Simulation summary

Au$_3$CuSc$_4$ (P4/mmm, tetragonal) by MACE-MPA-0 (machine-learned potential) -> shear modulus (Hill average) 39.75 GPa, Young's modulus (Hill average) 102.8 GPa, elastic constant C11 124.1 GPa, elastic constant C12 60.25 GPa, elastic constant C13 62.70 GPa, elastic constant C33 126.1 GPa
ordered Mg$_{0.4}$Cd$_{0.4}$Zn$_{0.2}$S (Cm, monoclinic) by MACE-MPA-0 (machine-learned potential) -> shear modulus (Hill average) 19.48 GPa, Young's modulus (Hill average) 52.37 GPa, Poisson's ratio (Hill average) 0.344, longitudinal speed of sound in a polycrystal 4.842 km/s, transverse speed of sound in a polycrystal 2.359 km/s, elastic Debye temperature 274.8 K
LaAu2Zn2 (I4/mmm) by MACE-MPA-0 (machine-learned potential) -> shear modulus (Hill average) 14.39 GPa, Young's modulus (Hill average) 40.63 GPa, elastic constant C11 82.21 GPa, elastic constant C12 69.95 GPa, elastic constant C13 74.05 GPa, elastic constant C33 101.0 GPa
Ni2GeSe4 (Fd-3m) by r2SCAN meta-GGA (remark: doubtful) -> shear modulus (Hill average) 10.44 GPa, Young's modulus (Hill average) 29.98 GPa, Poisson's ratio (Hill average) 0.436
Ga$_4$Ni (P3$_1$21, trigonal) by SevenNet-l3i5 (machine-learned potential) -> shear modulus (Hill average) 16.35 GPa, Young's modulus (Hill average) 45.18 GPa, elastic constant C11 90.48 GPa, elastic constant C12 50.88 GPa, elastic constant C13 52.78 GPa, elastic constant C33 78.35 GPa
Hf4Si2CP (P-3m1) by SevenNet-0 (machine-learned potential) -> shear modulus (Hill average) 68.18 GPa, Young's modulus (Hill average) 179.3 GPa, elastic constant C11 229.1 GPa, elastic constant C12 127.4 GPa, elastic constant C13 129.1 GPa, elastic constant C33 222.5 GPa
Fe$_2$LaPb (P6$_3$/mmc, hexagonal) by r2SCAN meta-GGA (remark: doubtful) -> shear modulus (Hill average) 24.06 GPa, Young's modulus (Hill average) 64.31 GPa, elastic constant C11 129.6 GPa, elastic constant C12 91.43 GPa, elastic constant C13 28.60 GPa, elastic constant C33 80.44 GPa
CdH$_{12}$O$_9$Te (R3, rhombohedral), on the lattice of MgH12TeO9 by MACE-MPA-0 (machine-learned potential) -> shear modulus (Hill average) 14.21 GPa, Young's modulus (Hill average) 38.36 GPa, elastic constant C11 81.97 GPa, elastic constant C12 45.59 GPa, elastic constant C13 20.88 GPa, elastic constant C33 58.41 GPa
Au$_4$Pd$_3$ (Immm, orthorhombic) by MACE-MPA-0 (machine-learned potential) -> shear modulus (Hill average) 37.83 GPa, Young's modulus (Hill average) 104.2 GPa, Poisson's ratio (Hill average) 0.378, longitudinal speed of sound in a polycrystal 3.518 km/s, transverse speed of sound in a polycrystal 1.559 km/s, elastic Debye temperature 204.2 K
CdBe3S3Se (Pmm2) by PET-OMat-S (machine-learned potential) -> shear modulus (Hill average) 42.38 GPa, Young's modulus (Hill average) 107.1 GPa, Poisson's ratio (Hill average) 0.263, longitudinal speed of sound in a polycrystal 5.976 km/s, transverse speed of sound in a polycrystal 3.388 km/s, elastic Debye temperature 430.5 K
Li2NiIn (F-43m), on the lattice of Li2PtIn by vdW-DF-cx (remark: doubtful: differences from other cells or methods may come from unequal k-meshes, smearings or other settings) -> shear modulus (Hill average) 24.34 GPa, Young's modulus (Hill average) 61.51 GPa, elastic constant C11 57.85 GPa, elastic constant C12 36.04 GPa, elastic constant C44 41.33 GPa
Br$_2$La$_2$Si (P-3m1, trigonal) by r2SCAN+D3(BJ) -> shear modulus (Hill average) 14.72 GPa, Young's modulus (Hill average) 37.07 GPa, elastic constant C11 67.26 GPa, elastic constant C12 21.87 GPa, elastic constant C13 14.26 GPa
ordered Ta$_{1.5}$Nb$_{0.5}$Ru (C2/m, monoclinic) by MACE-MPA-0 (machine-learned potential) -> shear modulus (Hill average) 73.66 GPa, Young's modulus (Hill average) 202.1 GPa, highest zone-centre vibration of the computed cell 236.7 cm⁻¹, energy relative to the Amm2 order -0.972 meV/atom, Poisson's ratio (Hill average) 0.372, longitudinal speed of sound in a polycrystal 5.086 km/s
AgAs$_2$K$_5$ (R-3m, rhombohedral), on the lattice of Rb5AgAs2 by r2SCAN meta-GGA -> shear modulus (Hill average) 4.98 GPa, Young's modulus (Hill average) 13.03 GPa, elastic constant C11 20.19 GPa, elastic constant C12 9.98 GPa, elastic constant C13 1.76 GPa
CuPdSc$_2$ (P4/mmm, tetragonal) by PET-OMAD-S (machine-learned potential) -> shear modulus (Hill average) 41.34 GPa, Young's modulus (Hill average) 109.1 GPa, elastic constant C11 138.2 GPa, elastic constant C12 81.56 GPa, elastic constant C13 81.92 GPa, elastic constant C33 140.8 GPa
Ag$_2$AuF$_6$Ga (C2/m, monoclinic) by PET-MAD-S 1.6 (machine-learned potential) -> shear modulus (Hill average) 18.23 GPa, Young's modulus (Hill average) 49.42 GPa, Poisson's ratio (Hill average) 0.355, longitudinal speed of sound in a polycrystal 3.384 km/s, transverse speed of sound in a polycrystal 1.604 km/s, elastic Debye temperature 223.1 K